At the AM05 level, B2 cobalt aluminide shows a density of states N(E) averaged over approximately EF ± 0.2 eV of 0.416 states/eV per atom and a mean Fermi velocity ⟨vF⟩ of 3.272 10⁵ m/s. According to DFT (PBEsol), Mo4GaSe4S4 (Cm, No. 8) (-0.75% uniaxial strain along [001]) has a magnetic moment of 0.06 μB per atom. According to DFT (PBEsol), Co2NiSi6 (P-3m1, No. 164) has an enthalpy of formation of -0.57 eV per atom. According to DFT (PBE), Li4Cl3Br (R-3m) (at 8 GPa) has a lattice constant a of 3.498 Å, a cell length c of 34.20 Å, a crystallographic density Dx of 2.942 g/cm3, a mean nearest-neighbour (NN) spacing of 2.458 Å, a min. Li–1NN distance of 2.441 Å and a maximum first-shell Li–neighbour separation r_max of 2.545 Å. At the RPBE+D3 level, PbSiCl6 (C2, No. 5) shows a calculated band-gap energy of 3.57 eV. At the r2SCAN+rVV10 level, K2SbNbO6 (Pm, No. 6) shows a reciprocal of the direction-averaged inverse hole effective mass of 1.260 mₑ. At the PBE0@PBE level, ordered Ge0.75Si0.25O2 (Immm, No. 71) shows a calculated min. direct gap of 4.932 eV. According to rev-vdW-DF2, Sb4NI (P3m1, No. 156) (on the lattice of As4NI) has a mean nearest-neighbour (NN) spacing of 2.698 Å and an avg. NN distance at the Sb site (3 neighbors) of 2.708 Å. According to DFT (PBEsol), Ga5AlP3As3 (Cm, No. 8) (-2% uniaxial strain along [100]) has a calculated band-gap energy of 0.98 eV. At the DFT (PBE) level, titanium orthosilicate (C2, No. 5) (+1.5% biaxial strain in the (100) plane, other dimensions held) shows a reciprocal of the direction-averaged inverse hole effective mass of 1.587 mₑ. According to GFN1-xTB (tight binding), ordered Hf0.25Ti0.75O2 (C222, No. 21) (+3% biaxial strain in the (010) plane) has an E_strained − E_unstrained of 11.24 meV/atom and a mean in-plane normal stress in the tension-positive convention of 5.544 GPa. According to DFT (PBE), Al6Ga2P7N (Cm) (+3% shear strain between [001] and [010]) (remark: doubtful: the result may have an error that comes from the set-up or the analysis) has a maximum first-shell Al–neighbour separation r_max of 2.366 Å.